Computed values

According to BEEF-vdW, Fe₆Co₆NiPd [#38] (remark: doubtful: it includes the strain energy of another functional's geometry) has a mixing energy relative to Fe₃Co₃Pd and Fe₃Co₃Ni in the I4mm structure of 14.12 meV atom⁻¹.